Simulation summary

r²SCAN+rVV10 predicts that CoS2 (space group P-3m1) has a net spin moment of 0.00 Bohr magnetons per atom. In the lab, CoS2 (pyrite, Pa-3) shows a saturation moment per atom of 0.3 μB. r²SCAN predicts that intermetallic SrCa<sub>4</sub>Mg<sub>4</sub>In (space group P4/m) has a volume per atom of 31.7 Å³/atom.